Computed values

YAl₃N₄ in Cm, monoclinic, Nb_Y, chemically ordered alloy | r2SCAN with HSE06 band edges | zero-phonon line for hole capture in charge state +1: 2.70 eV | Franck-Condon shift dFC for capture of a hole by a center of charge +1: 0.69 eV | mean phonon energy Eph for capture of a hole by the +1 charge state: 84 meV | lower limit on the Huang–Rhys factor for hole capture by a center of charge +1: 8.2 | classical nonradiative hole-trapping barrier (defect charge +1 before capture): 1.47 eV | PL band width W(300 K) for hole capture by the +1 state: 0.59 eV
ordered Sc₀.₁₂₅Al₀.₈₇₅N in Cm, monoclinic, Ir_Al, alloy with ordered site occupancy, 2a crystallographic site with 4 adjacent nitrogen atoms, 1.91 Å away on average | HSE06 | zero-phonon line for electron capture in charge state +1: 2.97 eV | Franck–Condon shift for electron capture at charge +1: 0.77 eV | average vibrational quantum for electron capture by a centre of charge +1: 77 meV | lower bound to the Huang-Rhys S factor for electron capture at a centre in charge state +1: 9.9 | classical ΔEb for nonradiative electron capture at charge +1: 1.57 eV | PL band maximum ħω_max for radiative capture of a CBM electron in charge state +1: 2.20 eV
1T-HfS₂, Pᵢ | r2SCAN+rVV10 with HSE06 band edges (remark: a lower state may be missing) | zero-phonon line for hole capture in charge state -1: 1.25 eV | Franck-Condon shift dFC for capture of a hole by a center of charge -1: 0.55 eV | mean phonon energy Eph for capture of a hole by the -1 charge state: 25 meV | classical nonradiative hole-trapping barrier (defect charge -1 before capture): 0.23 eV
Zn4SeS3 in P-43m, Sc on Zn's site, an ordered alloy | DD-RSH-CAM (remark: a lower state may be missing; a charge may not be stable; this method missed its lab check on levels) | zero-phonon line for hole capture in charge state 0: 3.39 eV | Franck-Condon shift dFC for capture of a hole by a center of charge 0: 0.35 eV | mean phonon energy Eph for capture of a hole by the 0 charge state: 35 meV | lower limit on the Huang–Rhys factor for hole capture by a center of charge 0: 10.1 | classical nonradiative hole-trapping barrier (defect charge 0 before capture): 6.51 eV | PL band maximum ħω_max for radiative capture of a VBM hole in charge state 0: 3.04 eV
ordered Ga₀.₅Al₀.₅Sb in P-4m2, tetragonal, Ru_Al, chemically ordered alloy | HSE06 | zero-phonon line for electron capture in charge state +1: 0.67 eV
MgZnSe2 in P-4m2, Li on Mg's site, an ordered alloy | r2SCAN+rVV10 with HSE06 band edges + a polaron self-interaction correction (remark: a charge may not be stable; this method missed its lab check on levels) | zero-phonon line for electron capture in charge state 0: 2.33 eV | Franck–Condon shift for electron capture at charge 0: 0.47 eV | average vibrational quantum for electron capture by a centre of charge 0: 28 meV | lower bound to the Huang-Rhys S factor for electron capture at a centre in charge state 0: 16.7 | classical ΔEb for nonradiative electron capture at charge 0: 1.87 eV | free-to-bound emission linewidth at room temperature (electron capture in charge state 0): 0.38 eV
ordered In₀.₁₂₅Al₀.₈₇₅N in Cm, monoclinic, Ptᵢ, chemically ordered alloy | r2SCAN with HSE06 band edges (remark: a lower state may be missing) | zero-phonon line for electron capture in charge state +1: 3.03 eV | Franck–Condon shift for electron capture at charge +1: 1.01 eV | average vibrational quantum for electron capture by a centre of charge +1: 57 meV | classical ΔEb for nonradiative electron capture at charge +1: 1.01 eV | free-to-bound emission linewidth at room temperature (electron capture in charge state +1): 0.63 eV
InAl3As4 in P-43m, Zr on Al's site, an ordered alloy | HSE06 (remark: this method missed its lab check on levels) | zero-phonon line for hole capture in charge state 0: 1.33 eV | Franck-Condon shift dFC for capture of a hole by a center of charge 0: 0.13 eV | PL band maximum ħω_max for radiative capture of a VBM hole in charge state 0: 1.20 eV | PL band width W(300 K) for hole capture by the 0 state: 0.19 eV